DFT results

According to DFT (PBEsol), F replacing C (F_C) in HfC in I4/mmm (+1% (001) epitaxial strain, dopant fraction 1/16) has a density of states within about 0.4 eV of the Fermi level of 0.196 states/eV per atom.

At the DFT (r2SCAN) level, VTa₂B₆ in R3̄m shows a density of states within about 0.4 eV of the Fermi level of 0.384 states/eV per atom.